Pd₇SbAs₂ [I4/mmm, #139]
functional: r²SCAN
states at Fermi level with spin-orbit coupling: 0.52 per eV per atom

GaAu [Pnma, #62]
functional: r²SCAN
states at Fermi level with spin-orbit coupling: 0.24 per eV per atom

Sr4CuAu3 [Pmm2]
functional: r²SCAN
states at Fermi level with spin-orbit coupling: 0.58 per eV per atom

CuIrTiHf [F4̄3m, #216]
functional: r²SCAN
states at Fermi level with spin-orbit coupling: 0.85 per eV per atom
cohesive energy with spin-orbit coupling: 5.80 eV/atom

Hf10AuSn7 [P-31m]
functional: r²SCAN
states at Fermi level with spin-orbit coupling: 0.56 per eV per atom

Al₂Ir₂NiCrV₂ [P4̄m2, #115]
functional: r²SCAN
states at Fermi level with spin-orbit coupling: 0.51 per eV per atom
cohesive energy with spin-orbit coupling: 5.26 eV/atom

NiCaSb [Pnma, #62]
functional: r²SCAN
states at Fermi level with spin-orbit coupling: 0.55 per eV per atom

LaAg3Au [I4mm]
functional: r²SCAN
states at Fermi level with spin-orbit coupling: 0.41 per eV per atom